CaEu(CO3)2 (R-3)
functional: r²SCAN
theoretical minimum direct energy gap: 1.24 eV

Pa2Mo2O11 (Cmm2)
functional: HSE
theoretical band gap Eg: 3.50 eV

Hf3Ni3Sb4 (Cm)
functional: r2SCAN+rVV10
crystal density: 9.50 g cm⁻³
energy relative to competing phases: 56 meV/atom
cohesive energy Ec: 5.19 eV/atom

BePt(CN)2 (R3m), compare: mixture
functional: RPBE
volume calculated with the RPBE functional: 11.21 Å³ per atom
RPBE formation energy: 0.080 eV/atom

MnFeSn4 (P4/m)
functional: r²SCAN
maximum atomic magnetic moment μ_max: 3.58 μB
magnetization: 0.00 T
modulus of the electron spin polarization P(EF): 0.0 %
energy of the lowest non-ferromagnetic order relative to the ferromagnetic state: -53 meV per magnetic atom

BaMnPdAs2 (P4/nmm)
functional: r²SCAN
maximum atomic magnetic moment μ_max: 3.99 μB
magnetization: 0.00 T
modulus of the electron spin polarization P(EF): 0.0 %
energy of the lowest non-ferromagnetic order relative to the ferromagnetic state: -379 meV per magnetic atom

MnCrSeS (Cm), transition: Néel
functional: PBE force theorem
θCW (magnetic force theorem): -1098 K

TlBaBr3 (Pnma)
functional: HSE
theoretical band gap Eg: 3.62 eV

RhO(OH) (Pmn21)
functional: r2SCAN+U
crystal density: 6.85 g cm⁻³
energy relative to competing phases: -69 meV/atom

chalcopyrite BeCN2 (I-42d)
functional: GGA-PBE
shear modulus: 289 GPa
Young's modulus: 664 GPa

La2NiRhO6 (C2/m)
functional: r2SCAN+U
remark: the magnetic order is undecided
maximum atomic magnetic moment μ_max: 1.67 μB
magnetization: 0.29 T
modulus of the electron spin polarization P(EF): 95 %
energy of the lowest non-ferromagnetic order relative to the ferromagnetic state: 3 meV per magnetic atom

Lu6NiTl2 (Immm)
functional: r²SCAN
enthalpy of formation: -0.30 eV/atom